formula & symmetry & system & theory & result \\
\hline
La2NiS4 & I4/mmm & (100) surface, 7.0 Å film & PW91 & N(E) within ~0.2 eV of E$_{F}$ 0.561 states/eV per atom; spin polarisation in the vicinity of the Fermi level -46.81 %; maximum local spin moment 0.599 Bohr magnetons \\
NbHf$_{2}$CN$_{2}$ & P3m1, #156 & neutral V$_{C}$ center, 24-atom simulation cell & r²SCAN & average displacement of first-nearest-neighbor atoms away from the defect site 0.052 Å; maximum host-atom displacement Δr$_{max}$ 0.070 Å \\